Calculated properties

LC-ωPBE-D3(BJ)/SMD//B3LYP-D4 run on aqueous reaction of the F⁻ ion with SiF₃-OB(OH)₂ (a cluster representing borosilicate glass) that breaks the Si-O bond, 3 extra explicit H2O, [etchant] = 1 M, associative pathway (remark: this method missed its lab check; the change with temperature is unreliable) finished: log10 of the Eyring rate per bond in s⁻¹ (80 °C, 1 mol/L of etchant) = 7.4
r2SCAN+rVV10 run on Co(0001) (clean surface), C atom (in C6H5S; bonded to H and 2 C) of reacted PhSH (split into C6H5S (on Co) and H (on Co)), θ = 1.19 nm⁻² (remark: other products may be lower) finished: bond length C-H = 1.09 Å, bond length C-C = 1.44 Å, height above the adsorbate-free surface's top heavy atom = 2.0 Å
rev-vdW-DF2 run on reaction CN* → C* + N* on Si-terminated CoSi2(111) precovered with 16.1 Si per nm², surface cell area 1.12 nm² (remark: not checked against measurements; the surface itself rearranges; the products may have a lower form, or attract) finished: reaction energy (each species adsorbed separately) = 1.18 eV
scalar-relativistic r2SCAN run on single gas-phase pair of neutral Ga and In atoms, lowest-lying electronic state obtained finished: highest occupied orbital energy (2.2 Å apart) = -4.51 eV, highest occupied orbital energy (2.4 Å apart) = -4.29 eV
PBEsol on rescaled r2SCAN geometries run on hexagonal vanadium aluminum carbide (P6₃/mmc), one H atom captured by the V monovacancy, H coordinated by 3 V, one Al displaced from its lattice site onto the V sublattice, vacancy formation energy included, referenced to H₂ gas and elemental V (remark: not checked against measurements) finished: solution energy (without zero-point energy) = 3.30 eV, solution energy (with zero-point energy from r2SCAN) = 3.37 eV
optB88-vdW//r2SCAN+rVV10 run on amorphous Al2O3 with 7.2 OH per nm², reaction HfCp2Me2 → Hf(C5H5)2Me* + Me* (HfCp2Me2 = bis(cyclopentadienyl)dimethylhafnium), 1.11 nm² cell (remark: not checked against measurements; one patch of a glass that a learned potential made; other bonds change too; the slab has a lower form) finished: reaction energy (from the separated reactants to the adsorbed products, with the surface annealed) = -1.60 eV
HSE06 on r2SCAN+rVV10 geometries run on HfO₂ in the antipolar Pbca structure with a cation-site Ti doping level of 6.25%, εxx = εyy = 0% referred to the polar phase's (111) plane, this phase's own lowest-energy orientation, one SQS realization, Hf₃₀Ti₂O₆₄ (remark: not checked against measurements) finished: energy relative to the polar Pca21 film = -10.4 meV per formula unit
r2SCAN+rVV10 run on Ga:Hf₀.₅Zr₀.₅O₂ in the antipolar Pbca phase, 6.25 cation% Ga, with compensating V_O on 1.56% of O sites, εxx = εyy = +3% referred to the polar phase's (001) plane, this phase's own lowest-energy orientation, one SQS realization, Hf₁₅Zr₁₅Ga₂O₆₃ finished: mean Bader charge of Ga = 1.98 e, mean Bader charge of Hf = 2.73 e, mean Bader charge of Zr = 2.68 e, mean Bader charge of O = -1.35 e
DFT-r2SCAN run on amorphous In-Ga-Zn oxide (In:Ga:Zn = 1:1:4), O atom (bonded to 1 In and 3 Zn; to 1 In and 2 Zn without the defect; 3.30 Å from the defect) at interstitial H (charge +1; as a hydroxyl; nearest metals Zn at 2.3 Å, Ga at 2.4 Å, Ga at 2.7 Å, Zn at 2.8 Å and Zn at 3.2 Å) (remark: such values missed their lab check; a learned potential made the glass; includes a lasting rearrangement of the glass) finished: quadrupole coupling C_Q of ¹⁷O = 1.70 MHz, field-gradient asymmetry η = 0.58
ωB97M-V with measured sublimation enthalpies run on the reaction Ru(CH3)Cp(CO)2(g) + CH3CH2OH(g) → Ru(s) + CpH(g) + CH3CHO(g) + 2 CO(g) + CH4(g) (remark: this method missed its lab check) finished: reaction enthalpy at 298 K = 0.67 eV
B3LYP-D4/C-PCM run on H₃PO₄ pathway for Si–N cleavage of the SiO_xN_y model cluster Si(OSiH₃)₃-NHSiH₃ in water, 3 extra explicit H2O, [etchant] = 1 M, associative pathway (remark: this method missed its lab check; ωB97M-V's Si-N barriers are far below those from measured etch rates) finished: Gibbs energy rise at 25 °C (between the two points that set ωB97M-V's barrier) = 60.5 kJ/mol
B2GP-PLYP-D3(BJ)//ωB97X-D3(BJ) run on the gas-phase dissociative ionization e⁻ + MoF3Cl2 → MoF2Cl2⁺ + F + 2 e⁻ (remark: not checked against measurements) finished: thermochemical threshold energy at 0 K = 12.66 eV